DFT results

We ran HSE12 on hexagonal ZrO and found that its density of states within about 0.4 eV of the Fermi level is 0.019 states/eV per atom.
When neutral H in an interstitial position (H_i) in KICl2 in R-3m, No. 166 (28-atom simulation cell, with respect to the elemental phases) is calculated with LDA (remark: doubtful: it includes the strain energy of another functional's geometry), the formation energy is 0.0 eV.
When the (100) YbMn2Ge2 surface in I4/mmm, No. 139 (film thickness 5.8 Å) is calculated with r²SCAN (remark: 4f levels left out), the calculated band gap is 0.0 eV.
We ran HSE06@PBE on ZnCdGe2O6 in R3, No. 146 and found that its calculated band gap is 3.0 eV.
When Zn5CdBe2S4Te4 in Cm, No. 8 is calculated with PBEsol, the formation energy is -0.5 eV per atom.
When substitutional Te on the I site (TeI) in NbSe2IBr in P-1, No. 2 (substituted fraction x = 1/6) is calculated with HSE06+D3(BJ), the calculated gap between filled and empty levels is 0.781 eV, the net spin moment of the cell is 1 μB and the largest spin moment on one atom is 0.455 μB.
We ran rVV10 on substitutional Hg on the Tl site (HgTl) in SrTl2O2 in R-3m, No. 166 (substituted fraction x = 1/14) and found that its net spin moment of the cell is 1 μB and its largest spin moment on one atom is 0.176 μB.
We ran r²SCAN on the (100) Ti7Rh surface in Immm, No. 71 (film thickness 7.7 Å) and found that its mean distance to the nearest neighbour is 2.635 Å, its distance between the film's outermost nuclei is 6.040 Å and its shortest distance between two atoms is 2.449 Å.
When Cs2K3CuBi2 in R3m, No. 160 is calculated with PBEsol, the hole mass (harmonic mean over directions) is 0.758 m_e, the shear modulus (Hill average) is 6.26 GPa, the Young's modulus (Hill average) is 16.40 GPa, the highest zone-centre vibration of the computed cell is 212.3 cm⁻¹, the energy of mixing from Cs5CuBi2 and K5CuBi2 in the R-3m structure is -11.07 meV/atom and the Poisson's ratio (Hill average) is 0.310.
When a neutral Ge vacancy in Zr2PdGe2 in P4/mbm (30-atom cell, from the pure elements) is calculated with PBEsol, the formation energy is 2.5 eV.
When a neutral vacancy on the Se sublattice (VSe) (next to 2 Ba, 1 Ca and 3 Sr) in BaSr2CaSe4 in P2/m, No. 10 (supercell of 32 atoms) is calculated with r2SCAN50, the calculated widest gap near the Fermi level is 2.731 eV, the calculated gap between filled and empty levels is 2.505 eV, the net spin moment of the cell is 0.000 μB and the largest spin moment on one atom is 0.041 μB.
We ran r²SCAN on substitutional B on the P site (BP) (site 1 of 2) in La5P4S in C2/m, No. 12 (substituted fraction x = 1/12) and found that its substitution energy is 4.6 eV.
When substitutional vanadium on the Zr site in HfZrO in P2_1/c, No. 14 (substituted fraction x = 1/8) is calculated with HSEsol, the density of states within about 0.4 eV of the Fermi level is 0.276 states/eV per atom.
We ran r²SCAN on substitutional As on the Se site (AsSe) (next to 4 Cu) in ordered Cu2Te0.5Se2.5 in Pmmn, No. 59 (substituted fraction x = 1/20) and found that its density of states within about 0.4 eV of the Fermi level is 0.556 states/eV per atom.
When substitutional P on the S site (PS) (site 1 of 6) in HfZrTiS6 in P3m1, No. 156 (substituted fraction x = 1/24) is calculated with rVV10, the substitution energy is 2.6 eV.
We ran PBEsol on a neutral Zr vacancy (4-fold site) in Zr3PbO8 in I-42m (24-atom cell, from the pure elements) and found that its formation energy is 16.4 eV.
When Au2AgInSb in P3m1, No. 156 is calculated with MACE-MPA-0 (machine-learned potential) (remark: doubtful: it relaxed to a cell whose proportions differ from the given one's by over 8%), the formation energy is -0.1 eV per atom.
We ran r²SCAN on Hf5CN4 in I4/mmm and found that its formation energy is -1.8 eV per atom.
When Mn2Au3Al in P4mm, No. 99 is calculated with optB88-vdW, the density of states within about 0.2 eV of the Fermi level is 0.513 states/eV per atom, the spin polarisation near the Fermi level is -39.65 % and the largest spin moment on one atom is 4.082 μB.
We ran HSE06+D3(BJ) on a neutral Se vacancy (site 2 of 4) in NbW2ReSe8 in Imm2 (24-atom cell) and found that its calculated widest gap near the Fermi level is 0.448 eV and its calculated gap between filled and empty levels is 0.448 eV.
We ran PET-OMAD-S (machine-learned potential) on substitutional Zr on the Sc site (ZrSc) (site 2 of 5) in Sc2Te3 in P-1, No. 2 (substituted fraction x = 1/16) and found that its substitution energy is 0.7 eV.
When the (100) surface of Co2PtPd in P4/nmm (8.0 Å film) is calculated with r²SCAN, the net magnetic moment is 1.2 μB per atom.
When Sr2CuNi3Sb4 in C222 is calculated with HISS, the density of states within about 0.4 eV of the Fermi level is 0.358 states/eV per atom.
When TaNb3C5 in Cm, No. 8 is calculated with PET-OMat-S (machine-learned potential), the shear modulus (Hill average) is 152.4 GPa, the Young's modulus (Hill average) is 376.5 GPa, the highest zone-centre vibration of the computed cell is 676.0 cm⁻¹, the energy of mixing from Ta4C5 and Nb4C5 in the I4/m structure is 0.886 meV/atom, the Poisson's ratio (Hill average) is 0.235 and the longitudinal speed of sound in a polycrystal is 7.494 km/s.